| Formula | Symmetry | System | Method | Remark | Result | expt. |
|---|---|---|---|---|---|---|
| LiAu₄Sn | F-43m | - | DFT-PBEsol | - | formation energy -0.17 eV per atom | - |
| monoclinic barium bismuth oxide | C2/m | uniaxial [001] strain of -3% | DFT-r2SCAN | - | calculated smallest direct gap 1.193 eV | - |
| C₆H₄BBrO₂ | C2/c | - | rVV10 | - | mean electron effective mass 1.53 electron masses | - |
| NiCO₅ | P1 | 90-degree spiral spin configuration | DFT-HSE06 | - | net magnetic moment 0.00 μB per atom | - |
| β-oxygen (O) | - | (0001) plane strained biaxially by +1% | TM | - | net magnetic moment 1.00 μB per atom | - |
| WPd₇ | I4/mmm | at a pressure of 4.5 GPa | DFT-PBEsol | - | calculated band gap 0.00 eV | - |
| strontium tin oxide | Imma | at a pressure of 7.5 GPa | MS2 | - | calculated band gap 2.77 eV | SrSnO3 (Pnma) at ambient pressure: band gap 3.93 eV |
| FeNiSi | P6₃/mmc | - | DFT-r2SCAN | doubtful | formation energy -0.32 eV per atom | - |